DFT results

DFT (r2SCAN) run on Pt3Ge2 [#62] finished: bandwidth of hyperbolic dispersion = 0.00 eV
DFT (r2SCAN) run on hexagonal Laves phase YOs2 finished: bandwidth of hyperbolic dispersion = 0.00 eV
DFT (r2SCAN) run on LaMgAg [#189] finished: bandwidth of hyperbolic dispersion = 0.00 eV
DFT (r2SCAN) run on Ta2NbWB4 [#38] finished: bandwidth of hyperbolic dispersion = 0.00 eV
DFT (r2SCAN) run on trimolybdenum phosphide (Mo3P) [#121] finished: bandwidth of hyperbolic dispersion = 0.00 eV
DFT (r2SCAN) run on CeMgPd [#189] finished: bandwidth of hyperbolic dispersion = 0.00 eV, average interband contribution to Im(ε) in the 800–2500 nm range = 39
DFT (r2SCAN) run on Pd20Sb7 [R-3] finished: bandwidth of hyperbolic dispersion = 0.00 eV